Computed values

HfTe₂Cl₂ (C2/m) by PBEsol => E_f -1.13 eV per atom
ScCu₄ZnAl₂ (P4/mmm), Sn_Al defect (8-fold site), 1/8 substitution by vdW-DF-cx => density of states within about 0.4 eV of the Fermi energy 0.384 states/eV per atom
ScAuAgGa (F4̄3m) by PBEsol => incompressibility 116 GPa
La₇Bi₃N₂ (I4/mmm), V_Bi⁰ defect (12-fold site), supercell size: 24 atoms, reference: pure elements by MACE-MPA-0 (machine-learned potential) => defect formation enthalpy ΔHf 3.58 eV
Au3TaSe2S2 (Cmm2) by r2SCAN => average volume per atom 27.0 A^3/atom
Sc2InS (R-3m), Br substituting for S, 1 in 7 by GAM => density of states within about 0.4 eV of the Fermi energy 0.495 states/eV per atom
In₄P₂AsSb (Amm2), Se_As defect (site 2 of 2), 1/4 substitution by r2SCAN => unit-cell edge length a 4.354 Å, unit-cell edge length b 8.677 Å, lattice constant c 24.53 Å, average distance from the impurity site to the 4 nearest atoms 2.757 Å, lattice volume change on a per-atom basis 1.262 %
AgCu₈ (I4/mmm) by r2SCAN => density of states within about 0.4 eV of the Fermi energy 0.278 states/eV per atom
Fe₅Si (Cmmm) by PBEsol => aggregate compressional wave velocity VP 6.862 km/s, polycrystalline shear wave velocity 3.677 km/s, θD from the mean sound velocity 555.9 K
(001) MgHf₅Ir₆ surface (Immm), thickness t = 6.5 Å by r2SCAN (remark: doubtful) => density of states within about 0.2 eV of the Fermi energy 0.657 states/eV per atom
La3FeAl3Si2 (P-62m), (10-10) surface, 12.2 Å film by PBEsol => WF 2.98 eV
Y₆PdIn₂ (P6̄2m) by rev-vdW-DF2 => density of states within about 0.4 eV of the Fermi energy 1.406 states/eV per atom